With DFT-r2SCAN, we obtain for rutile GeO2 (P4_2/mnm) an enthalpy of formation of -1.86 eV/atom. Measurements on GeO2 (P42/mnm) find a formation enthalpy of -138.7 kcal/mol, or -2.005 eV/atom (tetragonal, 298 K).
Calculations on Sc3InN4 (C2/m) (C2/m-ordered, unlike-pair fraction 38%) with PET-MAD-S 1.6 (machine-learned potential) yield an enthalpy of formation of -1.65 eV/atom.